Calculated properties

Q: What does G0W0+BSE give for zinc-blende AlN (uniaxial ε_[110] = -3%, ε<sub>⊥</sub> = 0)?
A: The index of refraction n at a wavelength of 589 nm accounting for electron-hole attraction is 2.184.
In experiments on unstrained AlN (P63mc), the refractive index is 2.1.